Computed values

Formula, Symmetry, System, Functional, Remark, Result
Ir2P, Fm-3m, r2SCAN structure, r2SCAN + Boltzmann transport with a constant relaxation time, this method missed its lab check on Hall coefficients for a constant mean free path; the lattice has imaginary phonons at 295 K in one or more functionals, "295 K ordinary Hall coeff. (low field, − for electrons, + for holes) 1.55 ×10⁻¹⁰ m³/C"
cubic AuSb2, Pa-3, r2SCAN structure, HSE06 + Boltzmann transport with a constant relaxation time, the same calculation in r2SCAN missed its lab check on Hall coefficients for a constant mean free path, "295 K ordinary Hall coeff. (low field, − for electrons, + for holes) -2.67 ×10⁻¹⁰ m³/C"
D019 WIr3, -, -, r2SCAN + Boltzmann transport with electron-phonon scattering, this method missed its lab check on Hall coefficients for a constant mean free path, "low-field ordinary Hall constant at 295 K for a field applied along the a direction (positive if hole-like) 3.31 ×10⁻¹⁰ m³/C; initial slope dρ_H/dB of the ordinary Hall resistivity at 295 K for B ∥ c (negative if electron-like) 6.88 ×10⁻¹⁰ m³/C; ordinary ⟨RH⟩ (295 K, B → 0, orientation average) 4.50 ×10⁻¹⁰ m³/C; μ_Hall (295 K, e-ph scattering only, from direction-averaged quantities) 25 cm²/(V s)"
CsCl-type LuHg, Pm-3m, r2SCAN structure, r2SCAN + Boltzmann transport with a constant relaxation time, this method missed its lab check on Hall coefficients for a constant mean free path, "295 K ordinary Hall coeff. (low field, − for electrons, + for holes) 0.323 ×10⁻¹⁰ m³/C"
LuB4, P4/mbm, r2SCAN structure, LAK + Boltzmann transport with a constant mean free path, the same calculation in r2SCAN missed its lab check; so anisotropic that a polycrystal's value can lie far from the mean, "low-field ordinary Hall constant at 295 K for a field applied along the a direction (positive if hole-like) -1.65 ×10⁻¹⁰ m³/C; initial slope dρ_H/dB of the ordinary Hall resistivity at 295 K for B ∥ c (negative if electron-like) -11.0 ×10⁻¹⁰ m³/C; ordinary ⟨RH⟩ (295 K, B → 0, orientation average) -4.77 ×10⁻¹⁰ m³/C"
cubic LiRuGa2, Fm-3m, -, PBEsol + Boltzmann transport with electron-phonon scattering, the same calculation in r2SCAN missed its lab check on Hall coefficients for a constant mean free path, "295 K ordinary Hall coeff. (low field, − for electrons, + for holes) 0.367 ×10⁻¹⁰ m³/C; 295 K carrier Hall mobility (phonon scattering only) 2.0 cm²/(V s)"
tetragonal LaPdSb2, P4/nmm, r2SCAN structure, LAK + Boltzmann transport with a constant mean free path, "the same calculation in r2SCAN missed its lab check; without dispersion, so weakly bound layers or chains may lie too far apart; the mean Hall coefficient's sign depends on the scattering that is assumed; so anisotropic that a polycrystal's value can lie far from the mean", "low-field ordinary Hall constant at 295 K for a field applied along the a direction (positive if hole-like) 6.21 ×10⁻¹⁰ m³/C; initial slope dρ_H/dB of the ordinary Hall resistivity at 295 K for B ∥ c (negative if electron-like) 2.86 ×10⁻¹⁰ m³/C; ordinary ⟨RH⟩ (295 K, B → 0, orientation average) 5.09 ×10⁻¹⁰ m³/C"
tetragonal BaCd11, I41/amd, r2SCAN structure, r2SCAN + Boltzmann transport with a constant relaxation time, this method missed its lab check on Hall coefficients for a constant mean free path; the mean Hall coefficient's sign depends on the scattering that is assumed, "low-field ordinary Hall constant at 295 K for a field applied along the a direction (positive if hole-like) -1.96 ×10⁻¹⁰ m³/C; initial slope dρ_H/dB of the ordinary Hall resistivity at 295 K for B ∥ c (negative if electron-like) -3.97 ×10⁻¹⁰ m³/C; ordinary ⟨RH⟩ (295 K, B → 0, orientation average) -2.63 ×10⁻¹⁰ m³/C"
monoclinic WAs2, C2/m, "r2SCAN structure, axes b < c < a", r2SCAN + SOC + Boltzmann transport with a constant mean free path, the same calculation in r2SCAN missed its lab check; a component's sign depends on the scattering that is assumed; so anisotropic that a polycrystal's value can lie far from the mean, "ordinary ⟨RH⟩ (295 K, B → 0, orientation average) -1.05 ×10⁻¹⁰ m³/C"
cubic Nb3Rh, Pm-3n, r2SCAN structure, HSE06 + Boltzmann transport with a constant mean free path, the same calculation in r2SCAN missed its lab check, "295 K ordinary Hall coeff. (low field, − for electrons, + for holes) 1.27 ×10⁻¹⁰ m³/C"
hexagonal YRh3B2, P6/mmm, r2SCAN structure, HSE06 + Boltzmann transport with a constant relaxation time, the same calculation in r2SCAN missed its lab check on Hall coefficients for a constant mean free path; a component's sign depends on the scattering that is assumed; so anisotropic that a polycrystal's value can lie far from the mean, "low-field ordinary Hall constant at 295 K for a field applied along the a direction (positive if hole-like) 2.50 ×10⁻¹⁰ m³/C; initial slope dρ_H/dB of the ordinary Hall resistivity at 295 K for B ∥ c (negative if electron-like) 1.82 ×10⁻¹⁰ m³/C; ordinary ⟨RH⟩ (295 K, B → 0, orientation average) 2.27 ×10⁻¹⁰ m³/C"
SrPd2Sb2, P4/nmm, r2SCAN structure, PBEsol + Boltzmann transport with a constant mean free path, the same calculation in r2SCAN missed its lab check; so anisotropic that a polycrystal's value can lie far from the mean, "low-field ordinary Hall constant at 295 K for a field applied along the a direction (positive if hole-like) 3.11 ×10⁻¹⁰ m³/C; initial slope dρ_H/dB of the ordinary Hall resistivity at 295 K for B ∥ c (negative if electron-like) -1.64 ×10⁻¹⁰ m³/C; ordinary ⟨RH⟩ (295 K, B → 0, orientation average) 1.53 ×10⁻¹⁰ m³/C"
Y6Pt13Al4, Im-3m, r2SCAN structure, HSE06 + Boltzmann transport with a constant mean free path, the same calculation in r2SCAN missed its lab check, "295 K ordinary Hall coeff. (low field, − for electrons, + for holes) 2.65 ×10⁻¹⁰ m³/C"
potarite (PdHg), P4/mmm, -, r2SCAN + Boltzmann transport with electron-phonon scattering, this method missed its lab check on Hall coefficients for a constant mean free path, "low-field ordinary Hall constant at 295 K for a field applied along the a direction (positive if hole-like) -0.757 ×10⁻¹⁰ m³/C; initial slope dρ_H/dB of the ordinary Hall resistivity at 295 K for B ∥ c (negative if electron-like) 0.488 ×10⁻¹⁰ m³/C; ordinary ⟨RH⟩ (295 K, B → 0, orientation average) -0.342 ×10⁻¹⁰ m³/C; μ_Hall (295 K, e-ph scattering only, from direction-averaged quantities) 8.1 cm²/(V s)"
Ti2AlN MAX phase, -, r2SCAN structure, PBEsol + Boltzmann transport with a constant mean free path, the same calculation in r2SCAN missed its lab check, "low-field ordinary Hall constant at 295 K for a field applied along the a direction (positive if hole-like) -0.664 ×10⁻¹⁰ m³/C; initial slope dρ_H/dB of the ordinary Hall resistivity at 295 K for B ∥ c (negative if electron-like) -3.10 ×10⁻¹⁰ m³/C; ordinary ⟨RH⟩ (295 K, B → 0, orientation average) -1.48 ×10⁻¹⁰ m³/C"
orthorhombic Sr2Pd, Pnma, "r2SCAN structure, axes b < a < c", LAK + Boltzmann transport with a constant relaxation time, the same calculation in r2SCAN missed its lab check on Hall coefficients for a constant mean free path, "low-field ordinary Hall constant at 295 K for a field applied along the a direction (positive if hole-like) -1.74 ×10⁻¹⁰ m³/C; 295 K ordinary Hall coeff. (low field, B along b, − for electrons, + for holes) -4.59 ×10⁻¹⁰ m³/C; initial slope dρ_H/dB of the ordinary Hall resistivity at 295 K for B ∥ c (negative if electron-like) -9.82 ×10⁻¹⁰ m³/C; ordinary ⟨RH⟩ (295 K, B → 0, orientation average) -5.38 ×10⁻¹⁰ m³/C"